harmonic transition-state theory on optB88-vdW//rev-vdW-DF2 predicts that the reaction Ru(C6H6)(chd)* → Ru(C6H6)* + chd* on Ru(10-15) precovered with 5.9 O per nm² (1.69 nm² cell, chd: 1,3-cyclohexadiene) (remark: the same calculation in rev-vdW-DF2 missed its lab check on clean surfaces' barriers; the layer rearranges into a higher form than its reference, and a lower one may exist; an adsorbate's ring lies on the surface, and has nearly left its metal; the barrier may be far too high, as the path may not begin at the reactant's lowest pose; the search may have missed a lower arrangement of the layer; no saddle was found on the path; may be too fast, as any rise to the separated fragments isn't counted) has a log10(k1/s⁻¹), forward step, T = 200 °C of 8.8, a log10(k1/s⁻¹), forward step, T = 300 °C of 9.9 and a log10(k1/s⁻¹), forward step, T = 400 °C of 10.8.

harmonic transition-state theory on r2SCAN+rVV10//rev-vdW-DF2 predicts that the reaction CCHCHCHO* → CCHCHCO* + H* on Pt(111) (remark: the same calculation in rev-vdW-DF2 missed its lab check on barriers) has a log10(k1/s⁻¹), forward step, T = 200 °C of 9.2, a log10(k1/s⁻¹), forward step, T = 300 °C of 9.9, a log10(k1/s⁻¹), forward step, T = 400 °C of 10.4 and a log10 of the reverse reaction rate per site in s⁻¹ at unit coverages and 300 °C of 4.5.

harmonic transition-state theory on rev-vdW-DF2 predicts that the reaction Ir(MeCp)(cod)* + O* → Ir(cod)* + cyclo[C(CH3)(O)CHCHCHCH]* on Ir(111) precovered with 7.4 O per nm² (1.61 nm² cell, cod: 1,5-cyclooctadiene) (remark: this method missed its lab check on clean surfaces' barriers; includes a transfer of charge that depends on the cell, and is probably overstated; the barrier may be too high, as the path starts above the reactants' lowest state; the path may rise further; only an estimate, as no saddle converged; may be too fast, as any rise to the separated fragments isn't counted) has a log10 of the forward rate coefficient in s⁻¹ per surface site at 200 °C, for unit coverages of the reactants of -16.0, a log10 of the forward rate coefficient in s⁻¹ per surface site at 300 °C, for unit coverages of the reactants of -10.9 and a log10 of the forward rate coefficient in s⁻¹ per surface site at 400 °C, for unit coverages of the reactants of -7.3.

harmonic transition-state theory on r2SCAN+rVV10//rev-vdW-DF2 gives H2* → 2 H* on CO-precovered Mo(321) (9.0 CO/nm²) (1.11 nm² surface supercell) (remark: the same calculation in rev-vdW-DF2 missed its lab check on clean surfaces' barriers; the layer has a lower arrangement that the search missed; the search may have missed a lower arrangement of the layer) a log10(k1/s⁻¹), forward step, T = 200 °C of 11.9, a log10(k1/s⁻¹), forward step, T = 300 °C of 12.0, a log10(k1/s⁻¹), forward step, T = 400 °C of 12.1 and a base-10 logarithm of the reaction probability per incident gas molecule at 300 °C, if not blocked by the layer of -0.9.

harmonic transition-state theory on optB88-vdW//rev-vdW-DF2 gives the reaction Rh(C2H4)2(acac)* → Rh(C2H4)(acac)* + C2H4* on Rh(111) precovered with 5.7 NH per nm² (1.57 nm² cell, acac: acetylacetonate) (remark: the same calculation in rev-vdW-DF2 missed its lab check on clean surfaces' barriers; the barrier may be far too high, as the path may not begin at the reactant's lowest pose; DFT didn't follow the whole path; may be too fast, as any rise to the separated fragments isn't counted) a log10(k1/s⁻¹), forward step, T = 200 °C of -1.2, a log10(k1/s⁻¹), forward step, T = 300 °C of 1.2 and a log10(k1/s⁻¹), forward step, T = 400 °C of 2.9.

harmonic transition-state theory on rev-vdW-DF2 predicts that the reaction IrCl(CO)3* → Ir(CO)3* + Cl* on Si-terminated IrSi(011) (axes b < a < c) precovered with 19.1 Ir per nm² (1.57 nm² cell) (remark: this method missed its lab check on clean surfaces' barriers; an adsorbed state may be short-lived; it may split as it lands; may be too fast, as any rise to the separated fragments isn't counted) has a log10(k1/s⁻¹), forward step, T = 200 °C of 10.7, a log10(k1/s⁻¹), forward step, T = 300 °C of 10.9 and a log10(k1/s⁻¹), forward step, T = 400 °C of 11.1.

harmonic transition-state theory on rev-vdW-DF2 predicts that the reaction MoBr2* + H* → MoBr* + HBr* on Si-terminated Mo5Si3(110) (remark: this method missed its lab check on barriers; no saddle, and the path may rise further) has a log10 of the forward rate coefficient in s⁻¹ per surface site at 200 °C, for unit coverages of the reactants of -11.8, a log10 of the forward rate coefficient in s⁻¹ per surface site at 300 °C, for unit coverages of the reactants of -7.2, a log10 of the forward rate coefficient in s⁻¹ per surface site at 400 °C, for unit coverages of the reactants of -3.8 and a log10 of the reverse reaction rate per site in s⁻¹ at unit coverages and 300 °C of 13.1.

harmonic transition-state theory on rev-vdW-DF2 gives the reaction SiH3CH3* → SiH2CH3* + H* on Ni-terminated δ-Ni2Si(100) (axes b < a < c) precovered with 5.7 CO per nm² (1.05 nm² surface supercell) (remark: this method missed its lab check on clean surfaces' barriers; the layer rearranges into a higher form than its reference, and a lower one may exist; no saddle was found on the path) a log10(k1/s⁻¹), forward step, T = 200 °C of 12.7, a log10(k1/s⁻¹), forward step, T = 300 °C of 12.8, a log10(k1/s⁻¹), forward step, T = 400 °C of 12.9, a log10 of the reverse reaction rate per site in s⁻¹ at unit coverages and 300 °C of 13.1 and a base-10 logarithm of the reaction probability per incident gas molecule at 300 °C, if not blocked by the layer of 0.0.

harmonic transition-state theory on rev-vdW-DF2 gives the reaction Si3H8* + Cl* → SiH3SiH2SiH2* + HCl* on Si-terminated Mo3Si(110) precovered with 8.9 Cl per nm² (1.35 nm² cell) (remark: this method missed its lab check on clean surfaces' barriers; the layer rearranges into a higher form than its reference, and a lower one may exist; the barrier may be too high, as the path starts above the reactants' lowest state) a log10 of the forward rate coefficient in s⁻¹ per surface site at 200 °C, for unit coverages of the reactants of -24.1, a log10 of the forward rate coefficient in s⁻¹ per surface site at 300 °C, for unit coverages of the reactants of -18.2 and a log10 of the forward rate coefficient in s⁻¹ per surface site at 400 °C, for unit coverages of the reactants of -14.1.

harmonic transition-state theory on optB88-vdW//rev-vdW-DF2 gives the reaction Ta((CH3)3CN)(N(CH3)2)2(NH)* → Ta((CH3)3CN)(N(CH3)2)(NH)* + N(CH3)2* on N-terminated ε-TaN(10-11) (remark: the same calculation in rev-vdW-DF2 missed its lab check on barriers) a log10(k1/s⁻¹), forward step, T = 200 °C of 6.8, a log10(k1/s⁻¹), forward step, T = 300 °C of 7.7, a log10(k1/s⁻¹), forward step, T = 400 °C of 8.3 and a log10 of the reverse reaction rate per site in s⁻¹ at unit coverages and 300 °C of -5.1.

harmonic transition-state theory on rev-vdW-DF2 gives the reaction Si3H8* + Cl* -> SiH3SiH2SiH2* + HCl* on silicon-terminated CoSi2(111) precovered with 9.0 Cl/nm² (1.12 nm² surface supercell) (remark: this method missed its lab check on clean surfaces' barriers; the surface itself rearranges; the layer rearranges into a higher form than its reference, and a lower one may exist; the barrier may be too high, as the path starts above the reactants' lowest state; may include a further rebuilding of the surface; a lower path may have been missed; only an estimate, as no saddle converged) a log10 of the forward rate coefficient in s⁻¹ per surface site at 200 °C, for unit coverages of the reactants of -22.4, a log10 of the forward rate coefficient in s⁻¹ per surface site at 300 °C, for unit coverages of the reactants of -16.6, a log10 of the forward rate coefficient in s⁻¹ per surface site at 400 °C, for unit coverages of the reactants of -12.4 and a log10 of the reverse reaction rate per site in s⁻¹ at unit coverages and 300 °C of -11.8.

harmonic transition-state theory on optB88-vdW//rev-vdW-DF2 gives SiCl3CH2CHCH2* dissociation to SiCl2CH2CHCH2* and Cl* on NiSi(010) with mixed Ni/Si termination (indexed with b < a < c) (remark: the same calculation in rev-vdW-DF2 missed its lab check on barriers; the saddle is mainly another motion than the bond's breaking) a log10(k1/s⁻¹), forward step, T = 200 °C of 6.9, a log10(k1/s⁻¹), forward step, T = 300 °C of 7.9, a log10(k1/s⁻¹), forward step, T = 400 °C of 8.5, a log10 of the reverse reaction rate per site in s⁻¹ at unit coverages and 300 °C of -1.1 and a log10 of the fraction of gas-phase collisions with the surface that lead to reaction at 300 °C of 0.0.

harmonic transition-state theory on r2SCAN+rVV10//rev-vdW-DF2 gives Hf(HCl)(NH)* formation from Hf(NH2)Cl* on Hf/N-terminated HfN(100) (remark: the same calculation in rev-vdW-DF2 missed its lab check on barriers) a log10(k1/s⁻¹), forward step, T = 200 °C of -24.5, a log10(k1/s⁻¹), forward step, T = 300 °C of -17.6, a log10(k1/s⁻¹), forward step, T = 400 °C of -12.8 and a log10 of the reverse rate constant in s⁻¹ at 300 °C of 11.4.

harmonic transition-state theory on RPBE//rev-vdW-DF2 gives the reaction AlCl3* → AlCl2* + Cl* on Al-terminated θ-CuAl2(001) precovered with 2.2 acac per nm² (1.83 nm² cell, acac: acetylacetonate) (remark: the surface itself rearranges; the layer rearranges into a lower form than its reference; the saddle has no imaginary mode on a rigid slab; counts from the reactant's rearranged layer; the top may be too high, as its layer is in a higher form than the reactant's; may be too fast, as any rise to the separated fragments isn't counted) a log10(k1/s⁻¹), forward step, T = 200 °C of 6.2, a log10(k1/s⁻¹), forward step, T = 300 °C of 7.2 and a log10(k1/s⁻¹), forward step, T = 400 °C of 8.0.

harmonic transition-state theory on r2SCAN+rVV10//rev-vdW-DF2 predicts that the reaction Ni(iPr-amd)2* → Ni(CH3CH(CH2)NC(CH3)NCH(CH3)CH3)(iPr-amd)* + H* on Al/Ni-terminated NiAl(110) precovered with 21.9 Ni per nm² (1.64 nm² cell, iPr-amd: N,N'-diisopropylacetamidinate) (remark: the same calculation in rev-vdW-DF2 missed its lab check on clean surfaces' barriers; may include the slab's own magnetism; the barrier may be far too high, as the path may not begin at the reactant's lowest pose; the surface itself rearranges; the program warned about an electronic state; may be too fast, as any rise to the separated fragments isn't counted) has a log10(k1/s⁻¹), forward step, T = 200 °C of -1.4, a log10(k1/s⁻¹), forward step, T = 300 °C of 1.1 and a log10(k1/s⁻¹), forward step, T = 400 °C of 2.8.

harmonic transition-state theory on optB88-vdW//rev-vdW-DF2 predicts that the reaction Hacac* → acac* + H* on Al-terminated Ni2Al3(10-11) (Hacac: acetylacetone (enol), acac: acetylacetonate) (remark: the same calculation in rev-vdW-DF2 missed its lab check on barriers) has a log10(k1/s⁻¹), forward step, T = 200 °C of 2.9, a log10(k1/s⁻¹), forward step, T = 300 °C of 4.7, a log10(k1/s⁻¹), forward step, T = 400 °C of 6.0, a log10 of the reverse reaction rate per site in s⁻¹ at unit coverages and 300 °C of -4.7 and a log10 of the fraction of gas-phase collisions with the surface that lead to reaction at 300 °C of 0.0.

harmonic transition-state theory on RPBE//rev-vdW-DF2 gives CHC(O)CHCC* → CHCCHCC* + O* on Al/Ru-terminated RuAl(110) a log10(k1/s⁻¹), forward step, T = 200 °C of 6.4, a log10(k1/s⁻¹), forward step, T = 300 °C of 7.6, a log10(k1/s⁻¹), forward step, T = 400 °C of 8.5 and a log10 of the reverse reaction rate per site in s⁻¹ at unit coverages and 300 °C of -0.6.

harmonic transition-state theory on RPBE//rev-vdW-DF2 predicts that the surface reaction CH3CH2I_ads → C2H5_ads + I_ads on single-crystal Cu(111) (remark: a structure isn't fully relaxed; the reactant is unbound in this method, so this means little) has a log10(k1/s⁻¹), forward step, T = 200 °C of 9.5, a log10(k1/s⁻¹), forward step, T = 300 °C of 10.2 and a log10(k1/s⁻¹), forward step, T = 400 °C of 10.8.

harmonic transition-state theory on optB88-vdW//rev-vdW-DF2 gives the dissociation of adsorbed Ti(CH3)Cl3 into adsorbed Ti(CH3)Cl2 and Cl on the Si-terminated C54-TiSi2(111) surface precovered with 8.8 CH3/nm² (1.36 nm² surface supercell) (remark: the same calculation in rev-vdW-DF2 missed its lab check on clean surfaces' barriers; the surface itself rearranges; an adsorbed state may be short-lived; it may split as it lands; the barrier may be too high, as the path starts above the reactants' lowest state; the layer rearranges into a higher form than its reference, and a lower one may exist; may include a further rebuilding of the surface; may be too fast, as any rise to the separated fragments isn't counted) a log10(k1/s⁻¹), forward step, T = 200 °C of -12.1, a log10(k1/s⁻¹), forward step, T = 300 °C of -8.1 and a log10(k1/s⁻¹), forward step, T = 400 °C of -5.2.

harmonic transition-state theory on optB88-vdW//rev-vdW-DF2 predicts that the reaction SiBrN(CH3)2* → SiN(CH3)2* + Br* on Si-terminated ZrSi2(021) (axes c < a < b) (remark: the same calculation in rev-vdW-DF2 missed its lab check on barriers; the barrier may be too low, as DFT didn't follow the whole path) has a log10(k1/s⁻¹), forward step, T = 200 °C of 10.9, a log10(k1/s⁻¹), forward step, T = 300 °C of 11.1, a log10(k1/s⁻¹), forward step, T = 400 °C of 11.3 and a log10 of the reverse reaction rate per site in s⁻¹ at unit coverages and 300 °C of 4.4.

harmonic transition-state theory on optB88-vdW//rev-vdW-DF2 gives the reaction Co(CO)3(NO)* → Co(CO)2(NO)* + CO* on Co/Si-terminated CoSi(100) precovered with 20.5 Co per nm² (1.17 nm² cell) (remark: the same calculation in rev-vdW-DF2 missed its lab check on clean surfaces' barriers; an adsorbed state may be short-lived; it may split as it lands; may be too fast, as any rise to the separated fragments isn't counted) a log10(k1/s⁻¹), forward step, T = 200 °C of 12.4, a log10(k1/s⁻¹), forward step, T = 300 °C of 12.5 and a log10(k1/s⁻¹), forward step, T = 400 °C of 12.6.

harmonic transition-state theory on rev-vdW-DF2 predicts that the dissociation step *W(CO)4 → *W(CO)3 + *CO on the (110) facet of W (remark: this method missed its lab check on barriers; a ligand is bound by another atom than usual) has a log10(k1/s⁻¹), forward step, T = 200 °C of 3.8, a log10(k1/s⁻¹), forward step, T = 300 °C of 5.6 and a log10(k1/s⁻¹), forward step, T = 400 °C of 6.9.

harmonic transition-state theory on optB88-vdW//rev-vdW-DF2 predicts that the reaction (Cp)* → cyclo[CCHCHCHCH]* + H* on Mo/N-terminated β-Mo2N(001) (remark: the same calculation in rev-vdW-DF2 missed its lab check on barriers) has a log10(k1/s⁻¹), forward step, T = 200 °C of 7.6, a log10(k1/s⁻¹), forward step, T = 300 °C of 8.6, a log10(k1/s⁻¹), forward step, T = 400 °C of 9.3 and a log10 of the reverse reaction rate per site in s⁻¹ at unit coverages and 300 °C of 6.1.

harmonic transition-state theory on optB88-vdW//rev-vdW-DF2 predicts that the reaction NiH(tmeda)Cl* → Ni(tmeda)Cl* + H* on Ni(111) (tmeda: tetramethylethylenediamine) (remark: the same calculation in rev-vdW-DF2 missed its lab check on barriers) has a log10(k1/s⁻¹), forward step, T = 200 °C of 10.5, a log10(k1/s⁻¹), forward step, T = 300 °C of 11.0, a log10(k1/s⁻¹), forward step, T = 400 °C of 11.3 and a log10 of the reverse reaction rate per site in s⁻¹ at unit coverages and 300 °C of 11.1.

harmonic transition-state theory on RPBE//rev-vdW-DF2 gives SiHCl3* → SiCl3* + H* on Br-precovered, Si-terminated tetragonal MoSi2(112) (6.5 Br/nm²) (1.24 nm² surface supercell) (remark: the surface itself rearranges; the layer rearranges into a lower form than its reference; the layer has a lower arrangement that the search missed; counts from the reactant's rearranged layer; the top may be too high, as its layer is in a higher form than the reactant's; may be too fast, as any rise to the separated fragments isn't counted; the reactant is unbound in this method, so this means little) a log10(k1/s⁻¹), forward step, T = 200 °C of -15.9, a log10(k1/s⁻¹), forward step, T = 300 °C of -11.1 and a log10(k1/s⁻¹), forward step, T = 400 °C of -7.6.

harmonic transition-state theory on optB88-vdW//rev-vdW-DF2 predicts that the ligand dissociation step CpAl(N(CH3)2) → Al(N(CH3)2) + Cp on IrAl(110) (Al/Ir-terminated, all species adsorbed) (remark: the same calculation in rev-vdW-DF2 missed its lab check on barriers; an adsorbate's ring lies on the surface, and has nearly left its metal) has a log10(k1/s⁻¹), forward step, T = 200 °C of 10.0, a log10(k1/s⁻¹), forward step, T = 300 °C of 10.6 and a log10(k1/s⁻¹), forward step, T = 400 °C of 11.1.

harmonic transition-state theory on rev-vdW-DF2 predicts that SiI2* → SiI* + I* on Si-terminated HfSi(210) (b < c < a) (remark: this method missed its lab check on barriers) has a log10(k1/s⁻¹), forward step, T = 200 °C of 11.1, a log10(k1/s⁻¹), forward step, T = 300 °C of 11.4, a log10(k1/s⁻¹), forward step, T = 400 °C of 11.6, a log10 of the reverse reaction rate per site in s⁻¹ at unit coverages and 300 °C of 10.9 and a log10 of the fraction of gas-phase collisions with the surface that lead to reaction at 300 °C of 0.0.